First-principles data

crystal  space group  method  lowest Γ-point phonon frequency excluding acoustic modes (imaginary reported as negative) [1/cm]
Cu5Ir  Cmmm, orthorhombic  SevenNet-0 (machine-learned potential)  115.2